formula	system	method	remark	result
amorphous SiO2 surface bearing 4.1 OH groups per nm²	hexamethyldisilazane adsorbed, 1.45 nm² surface unit cell	transition-state theory on optB88-vdW//r2SCAN+rVV10	not checked against measurements; one patch of a glass that a learned potential made; the reference surface relaxed to a lower form; the slab has a lower form	Arrhenius parameter Ea of molecular desorption at 250 °C 1.30 eV; log10(k_des/s⁻¹) for molecular desorption at 150 °C 3.3; log10(k_des/s⁻¹) for molecular desorption at 250 °C 6.3; log10(k_des/s⁻¹) for molecular desorption at 350 °C 8.3; log10(k_des/s⁻¹) for molecular desorption at 450 °C 9.7
AlN(0001), with NH2 on three in four of the top Al atoms and NH3 on the rest	MoOF4 adsorbed, 1.00 nm² cell	transition-state theory on HSE06-D3(BJ)//r2SCAN+rVV10	not checked against measurements; includes a surface proton's move; the polar slab has an unscreened field	Arrhenius parameter Ea of molecular desorption at 250 °C 1.07 eV; log10(k_des/s⁻¹) for molecular desorption at 150 °C 5.7; log10(k_des/s⁻¹) for molecular desorption at 250 °C 8.2; log10(k_des/s⁻¹) for molecular desorption at 350 °C 9.8; log10(k_des/s⁻¹) for molecular desorption at 450 °C 11.0
clean tungsten (110) surface	MoOF4 adsorbed on a full inhibitor layer of bis(dimethylamino)dimethylsilane (bound by SiMe2(NMe2)2 → SiC4H12N* + C2H6N*; 1.3 per nm²), less one molecule per cell,, 1.48 nm² surface unit cell	transition-state theory on r2SCAN+rVV10	not checked against measurements; with estimated vibrations	Arrhenius parameter Ea of molecular desorption at 400 °C 4.53 eV; log10(A_des / s⁻¹) for molecular desorption at 400 °C 18.5; log10(k_des/s⁻¹) for molecular desorption at 250 °C -25.2; log10(k_des/s⁻¹) for molecular desorption at 400 °C -15.4; log10(k_des/s⁻¹) for molecular desorption at 550 °C -9.3
bare TiN(100) surface	tricarbonyl(trimethylenemethane)ruthenium adsorbed on a full inhibitor layer of 1,2,4-triazole (bound by triazole → C2H2N3* + ½ H2; 5.6 per nm²), less one molecule per cell,, 1.78 nm² surface unit cell	transition-state theory on rev-vdW-DF2//r2SCAN+rVV10	not checked against measurements; with estimated vibrations	Arrhenius parameter Ea of molecular desorption at 250 °C 0.60 eV; log10(k_des/s⁻¹) for molecular desorption at 150 °C 10.3; log10(k_des/s⁻¹) for molecular desorption at 250 °C 11.7; log10(k_des/s⁻¹) for molecular desorption at 350 °C 12.7